- ordered Li0.5K1.5S (space group P-4m2, no. 115): GAM ΔEf -0.8 eV/atom
- ScV3O6 (space group R3, no. 146): HSE06 hybrid DFT ΔEf -3.0 eV/atom
- BaZnPt2O6 (space group Amm2, no. 38): DFT-LDA (remark: doubtful: it includes the strain energy of another functional's geometry) ΔEf -1.5 eV/atom
- Al4Ga2Sb5As (space group R3): HSE06 hybrid DFT ΔEf -0.3 eV/atom
- CsLi2SbBr6 (space group R-3): r2SCAN meta-GGA ΔEf -1.5 eV/atom
- W2Mo2Ir3Pt (space group Cmm2, no. 35): DFT-LDA (remark: doubtful: it includes the strain energy of another functional's geometry) ΔEf -0.4 eV/atom
- MgSc2InN (space group P4/mmm, no. 123): DFT-LDA ΔEf -1.1 eV/atom
- Ni3InSn2 (space group P6/mmm, no. 191): r2SCAN meta-GGA ΔEf -0.2 eV/atom
- BaZnGa2Si (space group I-4m2, no. 119): r2SCAN meta-GGA ΔEf -0.3 eV/atom
- CsCaCO3F (space group P-6m2, no. 187): RPA@r2SCAN ΔEf -2.6 eV/atom
- Sr2IrRuFe2Sn4 (space group C222, no. 21): DFT-LDA (remark: doubtful: it includes the strain energy of another functional's geometry) ΔEf -0.2 eV/atom
- NaLi2S9 (space group Imm2, no. 44): MS1 (remark: doubtful: it includes the strain energy of another functional's geometry) ΔEf -0.4 eV/atom